| formula | symmetry | functional | remark | result | measured |
|---|---|---|---|---|---|
| Mn3Zn2O8 | Pmn21, #31 | r²SCAN+U | - | band-gap shift per unit pressure 15.4 meV/GPa; calculated derivative of the band gap with respect to ln V -2.44 eV; calculated logarithmic volume derivative of the minimum direct bandgap -2.56 eV; logarithmic volume derivative of the magnetic moment 0.37; bulk modulus of elasticity 159 GPa | - |
| SnSO4 (stannous sulfate) | P-1, #2 | r²SCAN+rVV10 | - | band-gap shift per unit pressure -146 meV/GPa; calculated derivative of the band gap with respect to ln V 3.89 eV; calculated logarithmic volume derivative of the minimum direct bandgap 3.48 eV; bulk modulus of elasticity 26.7 GPa | - |
| HSO3F (fluorosulfuric acid) | P212121, #19 | r²SCAN+rVV10 | - | band-gap shift per unit pressure 96.8 meV/GPa; calculated derivative of the band gap with respect to ln V -1.21 eV; calculated logarithmic volume derivative of the minimum direct bandgap -1.21 eV; bulk modulus of elasticity 12.6 GPa | - |
| Cd2GeP4 | Pnma, #62 | DFT-r2SCAN | - | band-gap shift per unit pressure 11.9 meV/GPa; calculated derivative of the band gap with respect to ln V -0.73 eV; bulk modulus of elasticity 60.8 GPa | - |
| CoBaTeO6 | C2, #5 | r²SCAN+U | - | band-gap shift per unit pressure -10.6 meV/GPa; calculated derivative of the band gap with respect to ln V 1.05 eV; calculated logarithmic volume derivative of the minimum direct bandgap 1.05 eV; logarithmic volume derivative of the magnetic moment 0.97; bulk modulus of elasticity 99.4 GPa | - |
| CsAuSe2O8 | C2/m, #12 | DFT-r2SCAN | - | band-gap shift per unit pressure 11.5 meV/GPa; calculated derivative of the band gap with respect to ln V -0.21 eV; calculated logarithmic volume derivative of the minimum direct bandgap -0.23 eV; bulk modulus of elasticity 18.4 GPa | - |
| TiCsP2O7 | P21/c, #14 | r²SCAN+U | - | band-gap shift per unit pressure -7.5 meV/GPa; calculated derivative of the band gap with respect to ln V 0.44 eV; calculated logarithmic volume derivative of the minimum direct bandgap 0.61 eV; logarithmic volume derivative of the magnetic moment 0.05; bulk modulus of elasticity 57.7 GPa | - |
| Tm2O2CN2 | P-3m1, #164 | DFT-r2SCAN | 4f levels left out | band-gap shift per unit pressure 14.0 meV/GPa; calculated derivative of the band gap with respect to ln V -1.99 eV; calculated logarithmic volume derivative of the minimum direct bandgap -2.18 eV; bulk modulus of elasticity 142 GPa | - |
| AlGaO3 | Pna21, #33 | DFT-r2SCAN | - | band-gap shift per unit pressure 46.8 meV/GPa; calculated derivative of the band gap with respect to ln V -9.81 eV; calculated logarithmic volume derivative of the minimum direct bandgap -9.81 eV; bulk modulus of elasticity 210 GPa | - |
| C2H4O6P2Sn2 | P21/c, #14 | r²SCAN+rVV10 | - | band-gap shift per unit pressure -44.8 meV/GPa; calculated derivative of the band gap with respect to ln V 0.94 eV; calculated logarithmic volume derivative of the minimum direct bandgap 1.22 eV; bulk modulus of elasticity 21.0 GPa | - |
| Sr2B2O5 (strontium pyroborate) | P-1, #2 | DFT-r2SCAN | - | band-gap shift per unit pressure 58.4 meV/GPa; calculated derivative of the band gap with respect to ln V -3.76 eV; calculated logarithmic volume derivative of the minimum direct bandgap -4.48 eV; bulk modulus of elasticity 64.4 GPa | - |
| ordered Rb2AgSb0.5P0.5 | Amm2, #38 | r²SCAN+rVV10 | - | band-gap shift per unit pressure -34.3 meV/GPa; calculated derivative of the band gap with respect to ln V 0.70 eV; calculated logarithmic volume derivative of the minimum direct bandgap 0.70 eV; bulk modulus of elasticity 20.4 GPa | - |
| GaBiO3 | P4mm, #99 | DFT-r2SCAN | - | band-gap shift per unit pressure 6.5 meV/GPa; calculated derivative of the band gap with respect to ln V -0.70 eV; calculated logarithmic volume derivative of the minimum direct bandgap 0.80 eV; bulk modulus of elasticity 108 GPa | - |
| Sn3(PO4)2 (tin(II) phosphate) | P21/c, #14 | DFT-r2SCAN | - | band-gap shift per unit pressure -200 meV/GPa; calculated derivative of the band gap with respect to ln V 2.94 eV; calculated logarithmic volume derivative of the minimum direct bandgap 3.13 eV; bulk modulus of elasticity 14.7 GPa | - |
| TaSe2 (tantalum diselenide) | Pm, #6 | r²SCAN+rVV10 | - | band-gap shift per unit pressure -32.3 meV/GPa; calculated derivative of the band gap with respect to ln V 1.16 eV; calculated logarithmic volume derivative of the minimum direct bandgap 0.22 eV; logarithmic volume derivative of the magnetic moment 0.63; bulk modulus of elasticity 35.9 GPa | TaSe2 (phase not stated): bulk modulus = 44 GPa |
| SnNiTeO6 | P-31c, #163 | r²SCAN+U | - | band-gap shift per unit pressure 36.3 meV/GPa; calculated derivative of the band gap with respect to ln V -7.10 eV; calculated logarithmic volume derivative of the minimum direct bandgap -7.10 eV; logarithmic volume derivative of the magnetic moment -0.03; bulk modulus of elasticity 196 GPa | - |
| SrCu2(BO3)2 (SCBO) | I4/mcm, #140 | DFT-r2SCAN | - | band-gap shift per unit pressure 8.0 meV/GPa; calculated derivative of the band gap with respect to ln V -0.47 eV; calculated logarithmic volume derivative of the minimum direct bandgap -0.56 eV; logarithmic volume derivative of the magnetic moment 0.03; bulk modulus of elasticity 58.7 GPa | - |
| SrCr2Se4O12 | P2/m, #10 | r²SCAN+U | - | band-gap shift per unit pressure 12.0 meV/GPa; calculated derivative of the band gap with respect to ln V -0.68 eV; calculated logarithmic volume derivative of the minimum direct bandgap -1.19 eV; logarithmic volume derivative of the magnetic moment 0.06; bulk modulus of elasticity 56.9 GPa | - |
| Cd7ZnTe8 | F-43m | r²SCAN+rVV10 | - | band-gap shift per unit pressure 71.8 meV/GPa; calculated derivative of the band gap with respect to ln V -3.13 eV; bulk modulus of elasticity 43.6 GPa | - |
| RbScSe2O6 | P63mc, #186 | DFT-r2SCAN | - | band-gap shift per unit pressure -35.1 meV/GPa; calculated derivative of the band gap with respect to ln V 0.90 eV; calculated logarithmic volume derivative of the minimum direct bandgap 1.16 eV; bulk modulus of elasticity 25.7 GPa | - |
| ScSb3S6 | P21/m | r²SCAN+rVV10 | - | band-gap shift per unit pressure -80.7 meV/GPa; calculated derivative of the band gap with respect to ln V 2.58 eV; calculated logarithmic volume derivative of the minimum direct bandgap 2.58 eV; bulk modulus of elasticity 32.0 GPa | - |
| ZrInCuSe3 | Cmcm, #63 | DFT-r2SCAN | - | band-gap shift per unit pressure -158 meV/GPa; calculated derivative of the band gap with respect to ln V 5.67 eV; calculated logarithmic volume derivative of the minimum direct bandgap 5.67 eV; bulk modulus of elasticity 35.9 GPa | - |
| ZnCu2GeTe2S2 | C2, #5 | DFT-r2SCAN | - | band-gap shift per unit pressure 50.6 meV/GPa; calculated derivative of the band gap with respect to ln V -3.35 eV; calculated logarithmic volume derivative of the minimum direct bandgap -3.35 eV; bulk modulus of elasticity 66.2 GPa | - |
| K6HgS4 | P63mc | r²SCAN+rVV10 | - | band-gap shift per unit pressure 36.3 meV/GPa; calculated derivative of the band gap with respect to ln V -0.88 eV; calculated logarithmic volume derivative of the minimum direct bandgap -0.88 eV; bulk modulus of elasticity 24.2 GPa | - |